Relaxed structures from a DFT study of the reaction In-O-H* + ZrCl4 → In-O-ZrCl3* + HCl (next cycle's ligand exchange; following O-H* + InMe3 → O-InMe2* + CH4 and then O-InMe2* + H2O → O-InMe(OH)* + CH4 and then O-InMe(OH)* + H2O → O-In(OH)2* + CH4; the grafted In is bonded to one O and one OH of the surface) on α-cristobalite SiO2(101) with 4.9 single silanols per nm²

They can include metastable forms, forms that only their symmetry keeps from distorting, and reference structures, such as a clean host or a free molecule. Many lattices were held, and may come from another functional. Learned potentials proposed many of the starting structures, and made any amorphous part.

A slab (3 Cl, 16 H, 1 In, 66 O, 32 Si and 1 Zr atoms), relaxed in r2SCAN+rVV10 with the first 40 atoms held:
119
Lattice="12.8567 0 0 -2.0524 12.6918 0 0 0 27.5" pbc="T T F"
H 7.08 2.814 6
H 3.353 5.987 6
H -0.375 9.16 6
H 8.755 12.333 6
H 1.73 0.184 6.474
H 10.859 3.357 6.474
H 7.132 6.53 6.474
H 3.405 9.703 6.474
O 5.86 1.102 7.332
O 2.133 4.275 7.332
O 11.262 7.448 7.332
O 7.535 10.621 7.332
Si 6.589 2.542 7.355
Si 2.862 5.715 7.355
Si -0.866 8.888 7.355
Si 8.264 12.061 7.355
Si 2.254 0.294 7.843
O 9.266 0.518 7.774
Si 11.383 3.467 7.843
O 5.539 3.691 7.774
Si 7.656 6.64 7.843
O 1.812 6.864 7.774
Si 3.929 9.813 7.843
O 10.942 10.037 7.774
O 0 2.816 7.898
O 9.129 5.989 7.898
O 5.402 9.162 7.898
O 1.675 12.335 7.898
Si 5.232 0.017 8.345
O 2.383 1.84 8.29
Si 1.505 3.19 8.345
O 11.512 5.013 8.29
Si 10.634 6.363 8.345
O 7.785 8.186 8.29
Si 6.907 9.536 8.345
O 4.058 11.358 8.29
O 7.806 2.577 8.414
O 4.078 5.75 8.414
O 0.351 8.923 8.414
O 9.48 12.096 8.414
Si 9.11 1.72 8.849
Si 10.776 11.236 8.846
O 10.407 2.679 8.865
Si 5.376 4.889 8.852
O 6.676 5.85 8.868
Si 1.654 8.067 8.851
O 2.958 9.022 8.866
O -0.774 12.188 8.866
O 5.255 0.669 9.829
O 1.52 3.84 9.82
O 10.651 6.998 9.829
O 6.921 10.169 9.832
O 8.956 1.116 10.342
O 5.172 4.295 10.34
O 1.495 7.487 10.349
O 10.528 10.634 10.321
O 1.773 11.665 11.187
Si 4.573 0.401 11.268
O 0.12 2.178 11.276
Si 0.893 3.601 11.287
O 9.212 5.353 11.282
Si 10.01 6.759 11.289
O 5.566 8.499 11.348
Si 6.329 9.93 11.302
O -0.116 4.81 11.645
O 9.001 7.978 11.629
O 3.574 1.593 11.676
O 5.289 11.113 11.675
Si -1.741 10.839 11.815
Si 9.49 1.358 11.855
Si 5.703 4.448 11.862
Si 1.974 7.717 11.879
O -0.288 10.153 11.914
O 7.178 3.824 12.028
O 10.94 0.713 12.12
O 3.452 7.091 12.125
O 9.599 2.923 12.2
O 5.828 6.021 12.246
O 2.124 9.28 12.248
O -1.573 12.405 12.153
Si 1.207 10.624 12.313
O 5.754 0.384 12.401
Si 12.499 1.078 12.376
O 2.082 3.633 12.378
Si 8.699 4.257 12.366
O 11.176 6.772 12.403
Si 5 7.382 12.366
O 7.502 9.983 12.407
Si 5.086 12.325 12.716
O 8.409 0.602 12.813
Si 3.362 2.745 12.815
O 4.686 3.682 12.848
Si -0.342 5.949 12.78
O 0.923 6.956 12.828
Si 8.832 9.111 12.769
O 10.097 10.108 12.842
O 1.273 11.314 13.746
O -0.128 1.649 13.872
O 8.767 4.833 13.872
O 5.296 8.002 13.906
H 6.223 8.303 14.005
H 0.787 1.684 14.191
O 2.965 2.139 14.249
H 9.625 5.068 14.243
O -0.664 5.314 14.234
O 8.547 8.334 14.162
O 4.778 11.71 14.233
H 0.006 4.781 14.673
H 5.453 11.168 14.715
H 3.588 1.66 14.849
H 8.395 8.852 14.962
In 2.721 11.526 15.093
Cl 3.127 6.347 15.335
O 4.48 0.651 15.868
O 3.155 9.726 15.883
Zr 4.339 8.3 15.994
Cl 6.404 9.803 15.972
H 5.179 0.999 16.429
Cl 4.649 7.777 18.27

A slab (3 Cl, 16 H, 1 In, 66 O, 32 Si and 1 Zr atoms), relaxed in r2SCAN+rVV10 with the first 40 atoms held:
119
Lattice="12.8567 0 0 -2.0524 12.6918 0 0 0 27.5" pbc="T T F"
H 7.08 2.814 6
H 3.353 5.987 6
H -0.375 9.16 6
H 8.755 12.333 6
H 1.73 0.184 6.474
H 10.859 3.357 6.474
H 7.132 6.53 6.474
H 3.405 9.703 6.474
O 5.86 1.102 7.332
O 2.133 4.275 7.332
O 11.262 7.448 7.332
O 7.535 10.621 7.332
Si 6.589 2.542 7.355
Si 2.862 5.715 7.355
Si -0.866 8.888 7.355
Si 8.264 12.061 7.355
Si 2.254 0.294 7.843
O 9.266 0.518 7.774
Si 11.383 3.467 7.843
O 5.539 3.691 7.774
Si 7.656 6.64 7.843
O 1.812 6.864 7.774
Si 3.929 9.813 7.843
O 10.942 10.037 7.774
O 0 2.816 7.898
O 9.129 5.989 7.898
O 5.402 9.162 7.898
O 1.675 12.335 7.898
Si 5.232 0.017 8.345
O 2.383 1.84 8.29
Si 1.505 3.19 8.345
O 11.512 5.013 8.29
Si 10.634 6.363 8.345
O 7.785 8.186 8.29
Si 6.907 9.536 8.345
O 4.058 11.358 8.29
O 7.806 2.577 8.414
O 4.078 5.75 8.414
O 0.351 8.923 8.414
O 9.48 12.096 8.414
Si 9.103 1.72 8.846
O 10.409 2.67 8.868
Si 5.378 4.895 8.861
O 6.684 5.845 8.865
Si 1.646 8.066 8.857
O 2.958 9.013 8.868
Si 10.777 11.24 8.852
O -0.771 12.19 8.866
O 5.312 0.64 9.83
O 1.556 3.795 9.843
O 10.642 6.992 9.832
O 6.961 10.136 9.84
O 8.867 1.133 10.333
O 5.176 4.36 10.374
O 1.405 7.526 10.361
O 10.542 10.697 10.351
O 1.796 11.57 11.124
Si 4.604 0.301 11.231
O 0.063 2.123 11.214
O 5.567 8.384 11.242
Si 0.891 3.513 11.284
O 9.248 5.286 11.26
Si 10.011 6.717 11.292
Si 6.324 9.813 11.279
O 3.562 1.486 11.563
O -0.093 4.737 11.638
O 5.264 11.006 11.598
O 8.985 7.907 11.671
Si 9.397 1.311 11.85
Si 5.655 4.501 11.921
Si 1.904 7.686 11.895
Si 11.061 10.87 11.875
O 10.858 0.66 12.01
O 3.379 7.053 12.032
O -0.326 10.224 12.004
O 7.141 3.908 12.102
O 9.501 2.859 12.277
Si 1.198 10.632 12.326
O -1.66 12.424 12.319
O 5.743 0.283 12.401
Si 12.378 1.095 12.351
O 2.047 3.445 12.426
Si 8.689 4.257 12.389
O 5.696 6.034 12.432
O 11.194 6.721 12.39
Si 4.899 7.444 12.396
O 2.029 9.237 12.354
O 7.451 9.867 12.432
Si 3.388 2.603 12.723
Si 5.064 12.179 12.673
O 8.358 0.49 12.8
O 4.646 3.593 12.812
Si -0.357 5.856 12.781
Si 8.806 9.047 12.819
O 10.04 10.086 12.84
O 0.9 6.873 12.865
O 1.373 11.467 13.693
O 12.503 1.881 13.763
O 5.052 8.297 13.767
H 3.09 0.737 13.874
O 8.85 4.915 13.861
O 3.22 1.687 14.099
O 4.797 11.413 14.142
H 9.745 5.013 14.213
O -0.694 5.129 14.193
H 5.243 10.548 14.227
H -0.397 4.216 14.301
O 8.709 8.421 14.301
H 8.161 7.642 14.436
H 4.342 8.396 14.44
H 0.051 1.443 14.533
In 2.8 11.229 15.128
O 3.336 9.346 15.556
Cl 4.03 3.916 16.031
O 4.651 0.242 16.135
Cl 1.189 0.738 16.263
H 2.914 8.942 16.321
Zr 3.426 1.644 16.478
Cl 3.468 1.728 18.834

A slab (3 Cl, 16 H, 1 In, 66 O, 32 Si and 1 Zr atoms), relaxed in r2SCAN+rVV10 with the first 40 atoms held:
119
Lattice="12.8567 0 0 -2.0524 12.6918 0 0 0 27.5" pbc="T T F"
H 7.08 2.814 6
H 3.353 5.987 6
H -0.375 9.16 6
H 8.755 12.333 6
H 1.73 0.184 6.474
H 10.859 3.357 6.474
H 7.132 6.53 6.474
H 3.405 9.703 6.474
O 5.86 1.102 7.332
O 2.133 4.275 7.332
O 11.262 7.448 7.332
O 7.535 10.621 7.332
Si 6.589 2.542 7.355
Si 2.862 5.715 7.355
Si -0.866 8.888 7.355
Si 8.264 12.061 7.355
Si 2.254 0.294 7.843
O 9.266 0.518 7.774
Si 11.383 3.467 7.843
O 5.539 3.691 7.774
Si 7.656 6.64 7.843
O 1.812 6.864 7.774
Si 3.929 9.813 7.843
O 10.942 10.037 7.774
O 0 2.816 7.898
O 9.129 5.989 7.898
O 5.402 9.162 7.898
O 1.675 12.335 7.898
Si 5.232 0.017 8.345
O 2.383 1.84 8.29
Si 1.505 3.19 8.345
O 11.512 5.013 8.29
Si 10.634 6.363 8.345
O 7.785 8.186 8.29
Si 6.907 9.536 8.345
O 4.058 11.358 8.29
O 7.806 2.577 8.414
O 4.078 5.75 8.414
O 0.351 8.923 8.414
O 9.48 12.096 8.414
Si 9.103 1.72 8.847
O 10.409 2.67 8.868
Si 5.378 4.896 8.859
O 6.684 5.845 8.866
Si 1.647 8.067 8.857
O 2.958 9.013 8.868
Si 10.777 11.241 8.852
O -0.771 12.19 8.867
O 5.308 0.637 9.832
O 1.556 3.795 9.843
O 10.645 6.99 9.832
O 6.962 10.137 9.84
O 8.868 1.136 10.335
O 5.173 4.36 10.371
O 1.405 7.525 10.361
O 10.543 10.697 10.351
O 1.795 11.568 11.13
Si 4.603 0.298 11.234
O 0.065 2.12 11.214
O 5.563 8.385 11.236
Si 0.891 3.512 11.284
O 9.249 5.284 11.26
Si 10.012 6.715 11.291
Si 6.323 9.812 11.279
O 3.561 1.483 11.57
O -0.094 4.735 11.639
O 5.266 11.006 11.598
O 8.986 7.906 11.666
Si 9.397 1.312 11.852
Si 5.655 4.503 11.915
Si 1.904 7.684 11.895
Si 11.06 10.868 11.876
O 10.859 0.662 12.013
O 3.379 7.05 12.033
O -0.328 10.222 12.007
O 7.139 3.905 12.094
O 9.499 2.86 12.285
Si 1.197 10.628 12.331
O -1.661 12.422 12.322
O 5.744 0.28 12.403
Si 12.38 1.094 12.353
O 2.046 3.444 12.426
Si 8.684 4.256 12.388
O 5.7 6.037 12.426
O 11.192 6.719 12.392
Si 4.9 7.445 12.393
O 2.028 9.234 12.354
O 7.449 9.861 12.434
Si 3.39 2.607 12.722
Si 5.065 12.178 12.675
O 8.359 0.489 12.801
O 4.644 3.6 12.806
Si -0.358 5.853 12.783
Si 8.805 9.041 12.818
O 10.036 10.085 12.839
O 0.899 6.871 12.865
O 1.372 11.458 13.701
O 12.505 1.883 13.764
O 5.056 8.298 13.762
H 3.085 0.757 13.896
O 8.83 4.919 13.861
O 3.234 1.705 14.11
O 4.8 11.411 14.145
H 9.722 5.009 14.223
O -0.692 5.126 14.195
H 5.252 10.55 14.232
H -0.406 4.208 14.297
O 8.713 8.407 14.296
H 8.209 7.597 14.421
H 4.349 8.399 14.437
H 0.064 1.459 14.535
In 2.804 11.218 15.129
O 3.357 9.339 15.559
Cl 4.231 3.899 16.021
O 4.651 0.224 16.146
Cl 1.207 0.864 16.309
H 2.893 8.906 16.282
Zr 3.488 1.676 16.49
Cl 3.547 1.791 18.844

A slab (3 Cl, 16 H, 1 In, 66 O, 32 Si and 1 Zr atoms), relaxed in r2SCAN+rVV10 with the first 40 atoms held:
119
Lattice="12.8567 0 0 -2.0524 12.6918 0 0 0 27.5" pbc="T T F"
H 7.08 2.814 6
H 3.353 5.987 6
H -0.375 9.16 6
H 8.755 12.333 6
H 1.73 0.184 6.474
H 10.859 3.357 6.474
H 7.132 6.53 6.474
H 3.405 9.703 6.474
O 5.86 1.102 7.332
O 2.133 4.275 7.332
O 11.262 7.448 7.332
O 7.535 10.621 7.332
Si 6.589 2.542 7.355
Si 2.862 5.715 7.355
Si -0.866 8.888 7.355
Si 8.264 12.061 7.355
Si 2.254 0.294 7.843
O 9.266 0.518 7.774
Si 11.383 3.467 7.843
O 5.539 3.691 7.774
Si 7.656 6.64 7.843
O 1.812 6.864 7.774
Si 3.929 9.813 7.843
O 10.942 10.037 7.774
O 0 2.816 7.898
O 9.129 5.989 7.898
O 5.402 9.162 7.898
O 1.675 12.335 7.898
Si 5.232 0.017 8.345
O 2.383 1.84 8.29
Si 1.505 3.19 8.345
O 11.512 5.013 8.29
Si 10.634 6.363 8.345
O 7.785 8.186 8.29
Si 6.907 9.536 8.345
O 4.058 11.358 8.29
O 7.806 2.577 8.414
O 4.078 5.75 8.414
O 0.351 8.923 8.414
O 9.48 12.096 8.414
Si 9.103 1.72 8.846
O 10.409 2.67 8.868
Si 5.378 4.895 8.861
O 6.684 5.845 8.866
Si 1.646 8.067 8.857
O 2.958 9.013 8.868
Si 10.777 11.24 8.851
O -0.771 12.19 8.866
O 5.311 0.639 9.83
O 1.554 3.796 9.843
O 10.645 6.994 9.83
O 6.962 10.135 9.841
O 8.865 1.135 10.332
O 5.18 4.362 10.377
O 1.401 7.527 10.36
O 10.543 10.696 10.35
O 1.793 11.571 11.125
Si 4.603 0.301 11.231
O 0.061 2.125 11.215
O 5.565 8.384 11.242
Si 0.89 3.515 11.286
O 9.247 5.286 11.253
Si 10.009 6.718 11.287
Si 6.325 9.812 11.281
O 3.563 1.488 11.563
O -0.093 4.738 11.644
O 5.267 11.006 11.6
O 8.983 7.908 11.662
Si 9.395 1.312 11.849
Si 5.654 4.505 11.924
Si 1.901 7.688 11.893
Si 11.058 10.87 11.875
O 10.856 0.661 12.008
O 3.375 7.052 12.027
O -0.329 10.225 12.008
O 7.141 3.916 12.115
O 9.499 2.86 12.278
Si 1.197 10.632 12.328
O -1.663 12.425 12.318
O 5.743 0.283 12.4
Si 12.376 1.096 12.35
O 2.046 3.444 12.426
Si 8.692 4.26 12.388
O 5.692 6.038 12.437
O 11.189 6.724 12.388
Si 4.894 7.447 12.396
O 2.028 9.238 12.352
O 7.45 9.863 12.436
Si 3.388 2.604 12.723
Si 5.064 12.18 12.674
O 8.357 0.492 12.8
O 4.646 3.595 12.813
Si -0.361 5.861 12.782
Si 8.806 9.041 12.816
O 10.035 10.087 12.838
O 0.897 6.877 12.865
O 1.374 11.467 13.695
O 12.498 1.881 13.763
O 5.039 8.306 13.763
H 3.092 0.735 13.873
O 8.869 4.926 13.856
O 3.22 1.685 14.098
O 4.795 11.417 14.144
H 9.769 5.008 14.201
O -0.708 5.141 14.196
H 5.238 10.551 14.231
H -0.401 4.233 14.315
O 8.716 8.4 14.292
H 8.257 7.561 14.404
H 4.336 8.392 14.443
H 0.05 1.444 14.531
In 2.799 11.235 15.131
O 3.336 9.355 15.571
Cl 3.999 3.924 16.025
O 4.643 0.247 16.14
Cl 1.177 0.741 16.261
H 2.96 8.976 16.371
Zr 3.414 1.648 16.476
Cl 3.452 1.739 18.832
